Simulation summary

ordered In$_{0.5}$Ga$_{1.5}$O$_3$ (Cm), neutral gallium-site vacancy (V$_\text{Ga}$) (site 1 of 3), cell size N$_{atoms}$ = 30 / PBEsol+D3 / total spin moment m$_s$ of the cell 3 μB / maximum local spin moment 0.654 μB
ordered Si$_{0.5}$Ge$_{2.5}$N$_4$ (Pm), neutral germanium-site vacancy (V$_\text{Ge}$) (site 4 of 5), cell size N$_{atoms}$ = 28 / DFT-PBEsol / total spin moment m$_s$ of the cell 4 μB